Ba2SrMg in P4/mmm, Ca substituting for Mg, 1 in 8
functional: HSE03
electronic density of states near the Fermi level (within about 0.4 eV): 1.151 states/eV per atom

hexagonal Bi2InPd6(10-10) surface in P-62m, 6.5 Å thin film
functional: DFT (PBEsol)
electronic density of states near the Fermi level (within about 0.2 eV): 0.551 states/eV per atom

rhombohedral Y2CBr2 in R-3m, arsenic-on-carbon substitution (As_{C}), on 1 of 7 sublattice sites
functional: DFT-LDA
remark: doubtful
net magnetic moment of the simulation cell (spin only): 0.000 μ_B
maximum site-projected spin moment: 0.000 μ_B

tetragonal Zr4N3 in I4/mmm
functional: HSE06 hybrid DFT
electronic density of states near the Fermi level (within about 0.4 eV): 0.388 states/eV per atom

monoclinic In6AuCo2Pd in Pm
functional: r2SCAN meta-GGA
electronic density of states near the Fermi level (within about 0.4 eV): 0.527 states/eV per atom

tetragonal YB2C2 in I4/mcm
functional: r2SCAN meta-GGA
a: 5.330 Å
unit-cell parameter c: 7.202 Å
mass per unit volume: 4.368 g/cm^3
mean NN distance: 1.750 Å
shortest interatomic distance: 1.516 Å

tetragonal IrV, sodium-on-vanadium substitution (Na_{V}), on 1 of 16 sublattice sites
functional: MS1
electronic density of states near the Fermi level (within about 0.4 eV): 0.999 states/eV per atom

rhombohedral Ga2ZnRuSc4(10-10) surface in R-3m, 5.3 Å thin film
functional: r²SCAN+SOC
electronic density of states near the Fermi level (within about 0.2 eV): 0.647 states/eV per atom

trigonal AlZnNi4Hf2(10-10) surface in P-3m1, 10.5 Å thin film
functional: HSE03
remark: doubtful: it includes the strain energy of another functional's geometry
γ_surf: 2.42 J/m²

hexagonal Sn3Mg6Ba2 in P-62m
functional: r2SCAN meta-GGA
computed electronic band gap: 0.00 eV

rhombohedral MgTe in R-3m, 2D sheet, 1 layer thick
functional: HSE06+D3
valence band maximum below the vacuum level: 6.52 eV

hexagonal PtHfGe(10-10) surface in P-62m, 11.6 Å thin film
functional: r²SCAN+SOC
remark: doubtful: it includes the strain energy of another functional's geometry
γ_surf: 2.22 J/m²